Simulation summary

| Compound | Space group | Method | Remark | Elastic Debye temperature θD [K] |
|---|---|---|---|---|
| Sc4InN5 | I4/m | r²SCAN | - | 768.5 |
| Ca-Ir-Cu-Zn compound CaIrCuZn | R3m, no. 160 | GGA-PBEsol | - | 250.7 |
| vanadium chromium sulfide (VCr3S6) | R-3, no. 148 | GGA-PBEsol | not the ground state | 482.0 |
| V-W compound VW2 | P-3m1, no. 164 | GGA-PBEsol | - | 371.5 |